Calculations on PdRhSc2 (Fm-3m) with r2SCAN yield a theoretical density of 7.224 g/cc, a mean nearest-neighbour distance of 2.816 Å, a cell length a of 6.504 Å and a mean Rh-site bond distance (CN = 8) of 2.816 Å. Calculations on In2Y2Se (C2/m) with r2SCAN (remark: doubtful: two programs disagree under PBEsol) yield a theoretical density of 6.220 g/cc.